Simulation summary

compound; system; theory; remark; result
low-cristobalite SiO₂(101) (single-silanol coverage: 4.9 nm⁻²); "band of the bend of OH bonded to Si (the lower in wavenumber of 2 such; one mode per cell) at the reacting site after the step O-HfCl3* + NH3 → O-HfCl2(NH2)* + HCl (earlier: HfCl4 binds at O-H and loses Cl as HCl), 1.6 nm² cell"; r²SCAN+rVV10; "such values missed their lab check in r2SCAN+rVV10; the product may have lower forms; less sure, as it couples to atoms that were held"; "vibrational frequency in the harmonic approximation 862 cm^-1; harmonic wavenumber after deuteration (H → D) 634 cm^-1"
otherwise clean Si(001)-2×1; "band of the Si-Cl stretch of Cl bonded to Si (mixed with the motion of the slab's own bonds; one mode per cell) at the reacting site before the step Cl* + H* → HCl(g) (at neighbouring atoms of two dimers in one row (Si-Cl and Ge-H)), 2.4 nm² cell"; GGA-PBEsol; -; vibrational frequency in the harmonic approximation 500 cm^-1